r²SCAN predicts that a neutral Nb vacancy (11-fold site) in Nb5Ga2Sb [I4/mcm] (32-atom cell, from the pure elements) has a defect formation enthalpy ΔHf of 2.82 eV. PBEsol predicts that the Mn5Al (1 0 0) surface [No. 65] (7.8 Å thick film) (remark: doubtful) has a density of states within about 0.2 eV of the Fermi energy of 1.136 states/eV per atom, a spin polarisation in the vicinity of the Fermi level of 29.42 % and a maximum atom-resolved spin moment of 3.396 μ_B. r²SCAN+D4 gives SrHOI [No. 186] an effective mass of electrons of 0.36 m₀. mBEEF gives VMo3Ge8 [No. 71] (remark: doubtful: it includes the strain energy of another functional's geometry) an E_form of -0.19 eV atom⁻¹. HSE06 gives CdZn2SeTe2 [No. 119] an E_form of -0.66 eV atom⁻¹. r²SCAN predicts that CsRbAg6TeS3 [No. 8] has an E_form of -0.50 eV atom⁻¹. PBEsol gives Co3Cu [Pmmn] an incompressibility of 221 GPa. LDA predicts that CaMgCu4Si2Se6Te2 [No. 8] has a calculated band gap of 0.64 eV.